## aluminum nitride (AlN), titanium on the aluminum site next to zinc on the aluminum site (Ti_Al–Zn_Al), charge +1, spin 1/2, about Cs symmetry, nucleus: Al with 4 N at 1.87 to 1.91 Å, 1.91 Å from the atom with the most spin
DD-PBE0 on HSE06 geometries results
quadrupole coupling eQVzz/h of ²⁷Al: 4.74 MHz
net spin on the atom (in its Voronoi cell): -0.001 electrons